Q: What does r²SCAN+rVV10//rev-vdW-DF2 give for (CH3)2NNH2 on the Ru(0001) surface at a cod precoverage of 1.3 molecules nm⁻² (1.59 nm² cell, cod: 1,5-cyclooctadiene) (remark: the same calculation in rev-vdW-DF2 missed its lab check on clean surfaces; the clean surface's cell may differ in width)?
A: The ΔΔE_ads vs. clean surface (positive = weaker binding) is 0.43 eV.

Task: estimate the rev-vdW-DF2 result for COOH(ads) on Rh(111) with an initial acetylacetonate coverage of 1.9 per nm² (1.57 nm² cell, acac: acetylacetonate) (remark: this method missed its lab check on clean surfaces; the clean surface's cell may differ in width).
Answer: ΔΔE_ads vs. clean surface (positive = weaker binding) -0.36 eV